DFT-r2SCAN predicts that substitutional Li on the Ga site at a perfect basal ⟨a⟩ screw dislocation in gallium mononitride (No. 186) (Burgers vector 1/3⟨11-20⟩, line along ⟨11-20⟩, core structure: shuffle set, in the middle of a six-membered ring, one defect per 12.7 Å of line) has a distance from Li to its nearest atom (at the core, charge -2) of 1.95 Å, a Löwdin charge of Li (at the core, charge -2) of 0.80 e, a distance of its best site from the core's centre (charge -2) of 2.0 Å and an excess Voronoi volume of its best site in the clean core (charge -2) of 0.2 %. HSE06 on r2SCAN geometries gives a Ga atom (bonded to 4 O; 3.81 Å from the defect) at an O vacancy holding two H (charge 0; as two H on metals; the missing O was bonded to 3 Ga; nearest metals Ga at 1.9 Å, Ga at 2.0 Å, Ga at 2.1 Å, Ga at 3.7 Å and Ga at 3.9 Å) in non-crystalline In-Ga oxide of metal composition In:Ga = 1:5 (remark: such values missed their lab check; a learned potential made the glass) a quadrupole coupling C_Q of ⁷¹Ga of -15.2 MHz. r2SCAN on HSE06 geometries predicts that a pair made of a C substitutional on Si and a Ti substitutional on Si (C<sub>Si</sub>–Ti<sub>Si</sub>) in β-trisilicon tetranitride (charge -3, spin 1/2, about C1 symmetry, nucleus: C with 3 N at 1.43 to 1.51 Å and 1 Si at 1.88 Å, part of the defect, 3.12 Å from the atom with the most spin) has a net spin on the atom (in its Voronoi cell) of -0.002 electrons. harmonic transition-state theory on rev-vdW-DF2 predicts that SiH<sub>2</sub>OC(CH<sub>3</sub>)(CHC(CH<sub>3</sub>)(O))* → acac* + SiH<sub>2</sub>* on Pt(111) (acac: acetylacetonate) (remark: this method missed its lab check on barriers) has a log10 of the forward rate constant in s⁻¹ (200 °C) of 6.6, a log10 of the forward rate constant in s⁻¹ (300 °C) of 7.9, a log10 of the forward rate constant in s⁻¹ (400 °C) of 8.9 and a log10 of the backward rate constant in s⁻¹ (300 °C, per site at unit coverages) of 11.3. harmonic transition-state theory on rev-vdW-DF2 gives the reaction TiCpCl3* → TiCl3* + (Cp)* on Al-terminated γ-TiAl(110) precovered with 6.6 H per nm² (lateral cell area: 1.37 nm²) (remark: this method missed its lab check on clean surfaces' barriers; counts from the reactant's rearranged layer; the top may be too high, as its layer is in a higher form than the reactant's; DFT didn't follow the whole path; may be too fast, as any rise to the separated fragments isn't counted) a log10 of the reaction probability per collision from the gas (300 °C, if the layer doesn't block it) of 0.0. DFT-HSE06 predicts that N_O defect near the interface between amorphous Al<sub>2</sub>O<sub>3</sub> and the amorphous In<sub>3</sub>GaZn<sub>2</sub>O<sub>8</sub> beneath it (distance to interface 1 = 2.4 Å, in a-In<sub>3</sub>GaZn<sub>2</sub>O<sub>8</sub>, nearest neighbors 2 × Ga, 1 × Zn) (remark: one site in one model; includes a wider rearrangement of the stack; not converged with the cell's size; this method missed its lab check) has an effective correlation energy U (charge +3) of -0.23 eV, an effective correlation energy U (charge +2) of 0.35 eV, an effective correlation energy U (charge +1) of -0.57 eV and an effective correlation energy U (charge 0) of 0.61 eV. HSE06 (partly with r2SCAN force constants) + T-matrix and Boltzmann transport gives a N substitutional on O (N<sub>O</sub>) in bixbyite diindium trioxide (No. 206) (charge -1, defect conc. 1E20 cm-3, w/o free-carrier scattering) (remark: the same calculation in r2SCAN missed its lab check on dopants that give free carriers; the defect's scattering is probably a little low) a reduction of the lattice thermal conductivity at 300 K of 1.6 % and an added thermal resistivity at 300 K of 1.3 m K/kW. transition-state theory on HSE06-D3(BJ)//r2SCAN+rVV10 predicts that the reaction W(CO)6 → W(CO)5* + CO (neutral ligand's displacement) on hydroxylated α-Al2O3(0001), with 15.3 bridging OH per nm² (1.37 nm² cell) (remark: not checked against measurements; a lower path may exist) has a log10 of the rate of crossing the barrier in s⁻¹ (from the gas at 1 Torr, per free site, 100 °C) of -13.1, a log10 of the rate of crossing the barrier in s⁻¹ (from the gas at 1 Torr, per free site, 200 °C) of -10.1, a log10 of the rate of crossing the barrier in s⁻¹ (from the gas at 1 Torr, per free site, 300 °C) of -8.1, a log10 of the rate of crossing the barrier in s⁻¹ (from the gas at 1 Torr, per free site, 400 °C) of -6.7, a log10 of the rate constant of crossing the barrier in s⁻¹ (from the adsorbed state, 100 °C) of -7.9 and a log10 of the rate constant of crossing the barrier in s⁻¹ (from the adsorbed state, 200 °C) of -3.4. DFT-HSE06 predicts that a pair made of a La substitutional on Hf and an O monovacancy (La<sub>Hf</sub>–V<sub>O</sub>) in hafnium zirconate (No. 7) (polar orthorhombic phase, Hf and Zr in alternate (001) planes, charge 0, spin 1/2, on the O site with 2 Hf and 1 Zr at a mean 2.11 Å, about C1 symmetry, nucleus: O with 2 Hf at 2.03 to 2.24 Å and 1 Zr at 2.15 Å, 4.02 Å from the atom with the most spin) has a principal ¹⁷O hyperfine value (smallest in size) of -5.48 MHz, a principal ¹⁷O hyperfine value (middle in size) of -5.66 MHz, a principal ¹⁷O hyperfine value (largest in size) of -11.5 MHz and a core-polarization part of the isotropic ¹⁷O hyperfine coupling of 1.28 MHz. r2SCAN+rVV10 gives the band of the Ge-H stretch of GeH bonded to three Si (one mode per cell) at the reacting site after the step O-H* + MoO2Cl2 → O-MoO2Cl* + HCl on Si<sub>0.5</sub>Ge<sub>0.5</sub>(100) bearing OH at the Si end and H at the Ge end of each dimer, zigzagging along the dimer row (A<sub>cell</sub> = 1.2 nm²) (remark: one random arrangement of the alloy; the product may have lower forms) a mean length of the stretching bonds of 1.536 Å and a Cartesian force constant between the bond's two atoms (along the bond) of 15.4 eV/Å². B3LYP-D4/C-PCM gives the first intermediate in the aqueous cleavage of the Si-H bond of SiH2(OH)-H by OH⁻ (3 further explicit waters, etchant at 1 mol/L, associative path; at this point: adduct) a Si-H distance (bond to the leaving group) of 1.495 Å. r2SCAN-D4//ωB97X-D3(BJ) gives the reactant complex of the gas-phase protolysis YCp3 + N2H4 → Y(NH2NH)Cp2 + CpH (singlet state) (remark: not checked against measurements) an enthalpy at 298 K relative to the separated reactants of -84.7 kJ/mol. harmonic transition-state theory on r2SCAN+rVV10//rev-vdW-DF2 gives Mo(CH<sub>2</sub>CHCHCH<sub>2</sub>)<sub>3</sub>* → Mo(CH<sub>2</sub>CHCHCH<sub>2</sub>)<sub>2</sub>(CH<sub>2</sub>CHCHCH)* + H* on Mo(110) precovered with 1.7 CH<sub>2</sub>CHCHCH<sub>2</sub>/nm² (lateral cell area: 1.75 nm²) (remark: the same calculation in rev-vdW-DF2 missed its lab check on clean surfaces' barriers; any barrier to entering the layer is left out; may be too fast, as any rise to the separated fragments isn't counted) a log10 of the reaction probability per collision from the gas (300 °C, if the layer doesn't block it) of 0.0. r2SCAN with a full core hole gives the mean spectrum of 8 random O atoms in In-Ga-Zn oxide (amorphous, 2:1:1 metal atomic ratio) (defect-free quenched configuration #5, spectral broadening 1 eV, measured ZnO peak used as the energy calibration standard) (remark: such values missed their lab check; a learned potential made the glass) an onset of the O K-edge absorption (where the cross-section reaches 0.25 Mb) of 531.94 eV, a centroid of the O K-edge absorption (over 528 to 548 eV) of 538.33 eV and a peak energy of the O K-edge absorption (the only peak) of 534.0 eV. r2SCAN+rVV10 on r2SCAN geometries predicts that an extra Mo atom in ordinary-density amorphous SiO<sub>2</sub> built by bond switching (charge q = +2, E<sub>F</sub> − E<sub>VBM</sub> = E<sub>g</sub>/2, mean of the per-cell minimum-energy sites) (remark: not checked against measurements; the glass is a bond-switching model) has a solution energy (against bulk Mo) of 4.91 eV and a solution energy (against a free Mo atom) of -1.07 eV. r2SCAN ΔSCF on r2SCAN+rVV10 geometries gives a Hf atom (in Cl2Hf; bonded to 2 Cl, and to 5 Ti of the surface) of reacted HfCl4 (split into Cl2Hf (on Ti) and 2 × Cl (on Ti)) on adsorbate-free Ti(0001) (adsorbed at an areal density of 0.84/nm²) (remark: not checked against measurements; other products may be lower; less sure for a transition metal in a compound) a core-level Hf 4f7/2 binding-energy shift (relative to Hf bonded to 4 Cl in gaseous HfCl4, after adding the adsorbate-free surface's work function) of -5.01 eV, an initial-state part of the Hf 4f7/2 shift (relative to Hf bonded to 4 Cl in gaseous HfCl4, after adding the adsorbate-free surface's work function) of -1.30 eV and a final-state (screening) part of the Hf 4f7/2 shift (relative to Hf bonded to 4 Cl in gaseous HfCl4, after adding the adsorbate-free surface's work function) of -3.71 eV. RPBE predicts that a pair made of a B substitutional and an O interstitial defect (B<sub>Ge</sub>–O<sub>i</sub>) in germanium (at the measured lattice, charge -1, C1 but nearly Cs symmetry, local vibrational mode: the 3rd highest of 5, mainly a stretch of Ge-B) has a harmonic wavenumber (64-site cell, one k-point) of 559 cm-1. DFT-r2SCAN gives Sn at the Σ5 (210)/[001] symmetric tilt GB in body-centred cubic W (substitutional at the most open W site, one solute per 0.90 nm²) (remark: this method missed its lab check) a segregation energy from a substitutional site in bulk W (negative if bound) of -1.30 eV. CCSD(T)//ωB97X-D3(BJ) predicts that the gas-phase dissociative electron attachment e⁻ + Sn(nBu)Cl2 → SnCl2 + nBu⁻ (remark: not checked against measurements) has a thermochemical threshold energy at 0 K of 0.89 eV. DFT-r2SCAN predicts that an O vacancy with added NH near the interface of orthorhombic Hf0.5Zr0.5O2(100) on amorphous Al2O3 (0.7 Å into the amorphous Al2O3 from interface 1) (remark: one site in one model; a lower structure may be missing; not checked against measurements) has a binding energy (positive if bound) relative to a free NH radical (charge +2 before and after) of 0.89 eV, a binding energy (positive if bound) relative to a free NH radical (Fermi level at the VBM of orthorhombic Hf0.5Zr0.5O2) of 0.89 eV and a binding energy (positive if bound) relative to a free NH radical (Fermi level at mid-gap of orthorhombic Hf0.5Zr0.5O2) of 3.24 eV. DFT-PBEsol gives a pair made of a Zr substitutional and a vacancy (Zr<sub>Ta</sub>–V<sub>Ta</sub>) in elemental tantalum (No. 229) (at the global minimum of its migration energy profile) (remark: this method missed its lab check) a relaxation volume of -4.4 Å³. ωB97X-D3(BJ) gives the activated complex through which HfF<sub>4</sub> and SnCl<sub>4</sub> exchange ligands in the gas phase to form HfClF<sub>3</sub> and SnCl<sub>3</sub>F (step 1 of 2 along the singlet reaction coordinate) a Sn-F distance (bond that the reaction forms) of 2.06 Å and a Sn-F Mayer bond order (bond that the reaction forms) of 0.42. HSE06 on r2SCAN geometries predicts that Ga-substituted InSb (F-43m, 3.12% Ga occupancy on the In site, 4.5×10²⁰ cm⁻³) (neutral dopants in a periodic supercell, lattice constants fixed at the undoped r2SCAN+rVV10 values, without SOC) (remark: this method missed its lab check) has a calculated change in the band gap on doping (between the host-like band edges) of -0.040 eV. r2SCAN molecular dynamics predicts that the recoil ejection of H2O from the surface of a-SiO<sub>2</sub> with OH (reconstructed) + 4.1 HF nm⁻² (non-covalently held H<sub>2</sub>O with H on top, kicked as one body along the outward normal with 1.048 eV, 1.45 nm² cell, 0 K, one trajectory) (remark: may be off, as the trajectory didn't conserve energy well; a learned potential made the glass) has a gain in potential energy (at 143.8 fs) of 0.72 eV.